First-principles data

magnesium-doped 4H-SiC (P6_3mc) containing 3.0×10²¹ cm⁻³ of substitutional Mg_Si (6.25% of that sublattice) (periodic array of neutral dopants, site beside 4 C (quasi-cubic), at the undoped r2SCAN lattice, site symmetry 3m) was studied in DFT (r2SCAN) (remark: not checked against measurements; another form is close in energy, and other methods may prefer it), where its mean linear eigenstrain of the cell equals 0.705 %, its Δc/c upon cell relaxation equals 0.890 %, its strain ⊥ c expected on cell optimisation equals 0.613 %, its linear lattice strain per unit dopant concentration equals 2.33 Å3 and its computed strain-induced band-gap shift (dopant lattice strain only) equals -0.013 eV.
Within DFT (r2SCAN), cubic SrTiO3 (Pm-3m) with W on 6.25% of the Ti sites (1.0×10²¹ cm⁻³) (periodic array of neutral dopants, at the undoped r2SCAN lattice) (remark: not checked against measurements) is found to have a mean linear eigenstrain of the cell of 0.179 %, a linear lattice strain per unit dopant concentration of 1.71 Å3 and a computed strain-induced band-gap shift (dopant lattice strain only) of -0.012 eV.
2H-MoS2 (P63/mmc) with F on 6.25% of the S sites (2.3×10²¹ cm⁻³) (bulk layered crystal, periodic array of neutral dopants, at the undoped r2SCAN+rVV10 lattice, site symmetry m) was studied in r²SCAN+rVV10 (remark: not checked against measurements; another form is close in energy, and other methods may prefer it), where its mean linear eigenstrain of the cell equals -0.277 %, its Δc/c upon cell relaxation equals -0.358 %, its strain ⊥ c expected on cell optimisation equals -0.236 %, its linear lattice strain per unit dopant concentration equals -1.20 Å3 and its computed strain-induced band-gap shift (dopant lattice strain only) equals -0.015 eV.
Mg-doped cubic BN (F-43m) with 1.56% of the B sites substituted (1.3×10²¹ cm⁻³) (neutral dopants in a periodic supercell, undoped r2SCAN lattice parameters) was studied in DFT (r2SCAN) (remark: not checked against measurements), where its mean linear eigenstrain of the cell equals 0.446 %, its linear lattice strain per unit dopant concentration equals 3.36 Å3 and its computed strain-induced band-gap shift (dopant lattice strain only) equals -0.018 eV.